DFT results

Crystal; Space group; System; measured; Theory; Remark; Result
Sr4NiPt11Ga16; I4mm; -; -; HISS; -; density of states within about 0.4 eV of the Fermi energy 0.307 states/eV per atom
Cu2 In1 Sc2; No. 127; Pt_Cu, sublattice concentration 1/12; -; PBEsol; -; density of states within about 0.4 eV of the Fermi energy 0.655 states/eV per atom
ordered Zr0.5Ti0.5N; No. 141; neutral Zr_Ti, 32-atom supercell; -; PBEsol; -; density of states within about 0.4 eV of the Fermi energy 0.397 states/eV per atom
Hf4NiAl; P4/mcc; neutral Hf vacancy, 24-atom cell; -; r2SCAN; -; density of states within about 0.4 eV of the Fermi energy 0.975 states/eV per atom
Co2 Hf3 Zn3; No. 157; neutral V_Co, 24-atom supercell; -; TM; -; density of states within about 0.4 eV of the Fermi energy 0.658 states/eV per atom
Au4 Y2 Zn5; No. 69; neutral Au_Zn (site 3 of 3), 33-atom supercell; -; HSE06; -; density of states within about 0.4 eV of the Fermi energy 0.299 states/eV per atom
Ba1 Pt1 Zn1; No. 194; neutral V_Ba, 24-atom supercell; -; r2SCAN; doubtful; density of states within about 0.4 eV of the Fermi energy 0.294 states/eV per atom
Ni4 P4 Ti5; No. 2; Co_Ni, sublattice concentration 1/8; -; BEEF-vdW; -; density of states within about 0.4 eV of the Fermi energy 0.723 states/eV per atom
As1 B3 N2; No. 156; neutral B_As (site 1 of 2), 48-atom supercell; -; r2SCAN+rVV10; -; density of states within about 0.4 eV of the Fermi energy 0.064 states/eV per atom
Cu1 Fe1 Sb1; No. 160; Co_Cu (8-fold site), sublattice concentration 1/8; -; optB88-vdW; -; "density of states within about 0.4 eV of the Fermi energy 0.650 states/eV per atom; spin polarisation near the Fermi level -14.53 %; maximum site-projected spin moment 2.586 μB"
C4 Nb1 Si2 Ti1; No. 156; neutral O_i, 32-atom supercell; -; PBEsol; -; density of states within about 0.4 eV of the Fermi energy 0.181 states/eV per atom
CuAl2-type FeGe2; -; -; ordered moment 1 μB (for Fe, 4.2 K, approximate); HSE06; -; "density of states within about 0.4 eV of the Fermi energy 0.224 states/eV per atom; spin polarisation near the Fermi level 31.42 %; maximum site-projected spin moment 2.548 μB"
Al1 Ga1 Ge6 Ni8 Y4; No. 121; -; -; HSE06; -; "density of states within about 0.4 eV of the Fermi energy 0.427 states/eV per atom; E_mix (ref. Y2Ni4GaGe3 and Y2Ni4AlGe3, both P-4m2) -0.450 meV/atom"
Cu4 Ge4 Sc3; No. 12; Zr_Sc (6-fold site), sublattice concentration 1/9; -; AM05; -; density of states within about 0.4 eV of the Fermi energy 0.260 states/eV per atom
Au1 Sr2 Zn3; No. 69; Ga_Zn (site 2 of 2), sublattice concentration 1/18; -; r2SCAN+D3(BJ)-ATM; -; density of states within about 0.4 eV of the Fermi energy 0.577 states/eV per atom
S4 Ta3; No. 176; Se_S (6-fold site), sublattice concentration 1/16; -; LAK; -; density of states within about 0.4 eV of the Fermi energy 0.370 states/eV per atom
Hg1 Sb2; No. 164; neutral V_Hg, 27-atom supercell; -; BEEF-vdW; doubtful; density of states within about 0.4 eV of the Fermi energy 0.310 states/eV per atom
SrRh4Si3; P4/mmm; neutral Si vacancy (8-fold site), 32-atom cell; -; r2SCAN+D3(BJ)+SOC; -; density of states within about 0.4 eV of the Fermi energy 0.396 states/eV per atom
Ag1 Mg4 Y5; No. 123; neutral V_Y (site 2 of 3), 40-atom supercell; -; r2SCAN+D3(BJ)-ATM; -; density of states within about 0.4 eV of the Fermi energy 0.939 states/eV per atom
Zn; R-3m; -; -; PBEsol; -; density of states within about 0.4 eV of the Fermi energy 0.259 states/eV per atom
Ag1 In1 Y4; No. 123; -; -; PBEsol; -; density of states within about 0.4 eV of the Fermi energy 1.188 states/eV per atom
AlB2-type TiB2; No. 191; Sr_Ti, sublattice concentration 1/8; -; HSE06; -; density of states within about 0.4 eV of the Fermi energy 0.145 states/eV per atom
PdHF6; C2/m; -; -; HSE06+D3(BJ); -; density of states within about 0.4 eV of the Fermi energy 0.275 states/eV per atom
Ag2 Pt4 S1 Se7; No. 5; two dopants in close proximity; -; r2SCAN; -; "density of states within about 0.4 eV of the Fermi energy 0.466 states/eV per atom; pair interaction energy (negative = attractive) -0.026 eV"
P4 Te3; No. 12; -; -; rev-vdW-DF2; -; density of states within about 0.4 eV of the Fermi energy 0.278 states/eV per atom
Hf1 Ni2 Si2; No. 139; As_Si, sublattice concentration 1/18; -; r2SCAN; -; density of states within about 0.4 eV of the Fermi energy 0.491 states/eV per atom
Co1 Hf1 Pt2; No. 123; Au_Pt, 25% Au substitution; -; WC; -; "density of states within about 0.4 eV of the Fermi energy 0.559 states/eV per atom; spin polarisation near the Fermi level -41.59 %; net spin magnetic moment per cell 0.734 μB; maximum site-projected spin moment 0.441 μB"
Ba2 In1 Te4; No. 11; neutral V_In, 28-atom supercell; -; PBEsol; doubtful; density of states within about 0.4 eV of the Fermi energy 0.581 states/eV per atom
Te6 V1 Zr2; No. 12; -; -; HSE06+D3(BJ); -; "density of states within about 0.4 eV of the Fermi energy 0.233 states/eV per atom; spin polarisation near the Fermi level 15.43 %; maximum site-projected spin moment 2.036 μB"
Hf3ZrC4; Pm-3m; -; -; r2SCAN; doubtful: the k-mesh, or the interpolation on it, may be too coarse; density of states within about 0.4 eV of the Fermi energy 0.097 states/eV per atom
cubic double perovskite Ba2YMoO6; -; Sn_Mo, sublattice concentration 1/4; -; HSE06; -; density of states within about 0.4 eV of the Fermi energy 0.185 states/eV per atom
D022 NbAl3; No. 139; Pd_Nb, sublattice concentration 1/9; -; PBEsol; -; density of states within about 0.4 eV of the Fermi energy 0.202 states/eV per atom